## Heusler LiPd2Ga in Fm-3m
GGA-PBEsol results
calculated energy gap: 0.00 eV

## AlB5N6 in Amm2, at 3 GPa
GFN1-xTB (tight binding) results
calculated energy gap: 0.68 eV